Calculated properties

At the PBE level, the point defect Ge(Mg)^0 (site 2 of 2) in ordered MgGe0.5Si0.5N2 (Pc, #7) (pure-element reservoirs, 32-atom supercell) (remark: doubtful: it includes the strain energy of another functional's geometry) shows a formation energy of 4.28 eV.

At the PBE level, the point defect Si(In)^0 in indium disilicate (In2Si2O7) (C2/m, #12) (pure-element reservoirs, 33-atom supercell) shows a formation energy of 0.05 eV.

At the RPBE level, a neutral P vacancy in GaAlPSb (R3m) (28-atom cell, from the pure elements) (remark: doubtful: it includes the strain energy of another functional's geometry) shows a formation energy of 2.55 eV.

At the LDA level, the point defect v(S)^0 (site 6 of 6) in CdZn5S6 (P3m1, #156) (pure-element reservoirs, 36-atom supercell) (remark: doubtful: it includes the strain energy of another functional's geometry) shows a formation energy of 4.30 eV.

According to r2SCAN, the point defect v(Pb)^0 (site 2 of 3) in ordered PbS0.6Se0.4 (C2/m, #12) (pure-element reservoirs, 30-atom supercell) has a formation energy of 2.50 eV.

At the PBEsol level, the point defect v(Ti)^0 in ordered Zr0.5Ti0.5N (R-3m, #166) (pure-element reservoirs, 32-atom supercell) shows a formation energy of 4.07 eV.

At the r2SCAN level, a neutral N vacancy (site 1 of 3) in Hf3Zr2N5 (R-3m) (30-atom cell, from the pure elements) shows a formation energy of 3.61 eV.

At the PBEsol level, the point defect v(Al)^0 (next to 1 N) in In2AlN2P (Cm, #8) (pure-element reservoirs, 36-atom supercell) shows a formation energy of 4.91 eV.

According to PBE, the point defect H(i)^0 in trigonal lithium niobate (pure-element reservoirs, 40-atom supercell) has a formation energy of 1.02 eV.

According to PBEsol, the point defect v(Ga)^0 in YGa3 (P63/mmc, #194) (24-atom host supercell, Ga-rich regime) has a formation energy of 1.39 eV.

At the PBE level, the point defect v(Pb)^0 (next to 4 Ge) in GePb2 (I-4m2, #119) (30-atom host supercell, Pb-rich regime) shows a formation energy of 1.05 eV.

At the PBE level, the point defect v(Cd)^0 (4-fold site) in Cd2PI (P3m1, #156) (pure-element reservoirs, 36-atom supercell) (remark: doubtful) shows a formation energy of 0.94 eV.